First-principles data

- low-pressure Mg3BN3, Kr at an interstitial site (Kr_i): r2SCAN interstitial krypton binding energy -5.10 eV, relaxation volume Ω_rel of an interstitial krypton atom 15.1 Å³, change in total cell magnetisation on addition of one krypton atom 0.00 μB